First-principles data

Q: What does DFT-r2SCAN give for the Hf_Ge–Si_Ge center in alpha-quartz GeO2 (charge 0, atom: O with 1 Si at 1.61 Å and 1 Hf at 1.94 Å, 1.6 Å from the defect)?
A: The net Bader charge on O in the ground state is -1.45 e and the O Bader charge variation ΔQ with respect to the perfect lattice is -0.19 e.

Task: estimate the DFT-r2SCAN result for an O atom (bonded to 3 Hf at 2.03 to 2.08 Å; 0.2 Å from the defect's centre; 4.2 Å into the monoclinic HfO2(010) from the electrode's outer plane) at an O vacancy (4.1 Å into the monoclinic HfO2(010) from the electrode's outer plane) in a stack of TiN(001)/m-HfO2(010)/TiN(001) stack with 7.5 extra O atoms per nm² (remark: one small model of the interface; includes a wider rearrangement of the stack; atoms move off their sites; the defect has rebonded away from its first site; a lower structure may be missing).
Answer: O Bader charge (ground state) -1.33 e and electron gain on the core-hole atom in bands within about 1 eV of the Fermi level 0.00